DFT results

Sn₂Ni₃Sb₂ in C2/m, +2% (100) biaxial strain by optB88-vdW → average volume per atom 19.5 A^3/atom
CoIr in R3̄m by GGA-PBEsol → average volume per atom 12.5 A^3/atom
Ga₂Rh₃La in P6/mmm, +2% (0001) biaxial strain by GGA-PBEsol → average volume per atom 17.5 A^3/atom
MoTiN₂ in R3̄m by MACE-MPA-0 (machine-learned potential) → average volume per atom 9.9 A^3/atom